Computed values

| Crystal | Symmetry | Theory | Remark | Result |
|---|---|---|---|---|
| hexagonal NiSe | P63/mmc | r2SCAN+rVV10 | - | largest atomic moment 1.12 μB; magnetisation 0.00 T; lead of parallel spins over the best other order -160.8 meV per magnetic atom |
| ZrTa2Ge3 | Pbcm | r2SCAN | - | density 10.71 g/cm³; energy above competing phases 76 meV/atom; cohesive energy 6.03 eV/atom; states at Fermi level 0.32 per eV per atom |
| SrC2 | Pa-3 | PBEsol | - | calculated band gap 3.03 eV |
| Fe4GeO8(11-20) surface | R3m | r2SCAN | - | surface energy 1.14 J/m² |
| Nb3MnZn2C | Fd-3m | PBEsol | - | density 8.22 g/cm³; energy above competing phases 67 meV/atom; states at Fermi level 0.50 per eV per atom |
| Hf2SiO6 | P2/c | r2SCAN | - | volume 11.8 Å³ per atom |
| V2MoSe6 | P63/mmc | r2SCAN+rVV10 | - | formation energy -0.82 eV per atom |
| LiMg8Mn2ScV3O15 | P1 | r2SCAN+U | the magnetic order is undecided | largest atomic moment 4.20 μB; magnetisation 0.12 T; lead of parallel spins over the best other order -165 meV per magnetic atom |
| ZnBe4Te5 | I-4m2 | r2SCAN+rVV10 | - | formation energy -0.46 eV per atom |
| PO2 | Pmn21 | r2SCAN+rVV10 | - | shear modulus 25.6 GPa; Young's modulus 65 GPa |
| Sb2Po2Te | R-3m | r2SCAN+D4 | - | formation energy -0.08 eV per atom |
| KTmAgO2 | R-3m | r2SCAN | - | volume 18.0 Å³ per atom |
| orthorhombic LaYO3 | - | r2SCAN | - | volume 15.3 Å³ per atom |
| K2GaAlS4 | I-4 | HSE06 | - | calculated band gap 4.28 eV |
| Sr3NiO5 | P4/mmm | r2SCAN+U | - | formation energy -2.33 eV per atom |
| Fe5N | P2/m | PET-OMat, harmonic, on a structure that the potential relaxed and DFT didn't | - | lowest optical phonon at Γ (negative if imaginary) by a learned potential -89 cm⁻¹; highest phonon at Γ without the LO shift by a learned potential 665 cm⁻¹; lowest phonon among the waves that double the cell (negative if imaginary) by a learned potential -88 cm⁻¹; most imaginary phonon (negative, or 0 if there is none) by a learned potential -89 cm⁻¹; top of the phonon spectrum by a learned potential 666 cm⁻¹ |
| NiPd2O3 | Pnma | r2SCAN | - | net magnetic moment 0.00 μB per atom |
| YNbPd2Se5 | P-1 | r2SCAN+rVV10 | - | net magnetic moment 0.00 μB per atom |
| Au2GeMoO6 | C2221 | r2SCAN | - | formation energy -1.29 eV per atom |
| HfNbS | P4/nmm | r2SCAN | - | shear modulus 57 GPa; Young's modulus 142 GPa |
| Ni2ZrO4 | P2/c | r2SCAN+U | - | formation energy -2.31 eV per atom |
| CaMnO(SeO3) | P-1 | r2SCAN+U | - | density 4.02 g/cm³; energy above competing phases 113 meV/atom |
| YNiHfN3 | Pnma | r2SCAN | - | density 8.87 g/cm³; energy above competing phases 46 meV/atom; cohesive energy 6.26 eV/atom |
| CaMnTiN3 | C2/m | r2SCAN+rVV10 | - | calculated band gap 1.04 eV |